First-principles data

Within r²SCAN, Sn3In2Sr3 in #63 is found to have an ε′(633 nm) of 9.9 and an optical dielectric constant (imaginary part, 633 nm) of 25.

Within r²SCAN, Pt6Pd6Ca in #71 is found to have an ε′(633 nm) of -13 and an optical dielectric constant (imaginary part, 633 nm) of 18.

Within r²SCAN, ordered Mg0.9375Zn0.0625 in #187 is found to have an ε′(633 nm) of -34 and an optical dielectric constant (imaginary part, 633 nm) of 9.6.

Within r²SCAN, TaNbVRh in P4mm is found to have an ε′(633 nm) of -5.3 and an optical dielectric constant (imaginary part, 633 nm) of 31.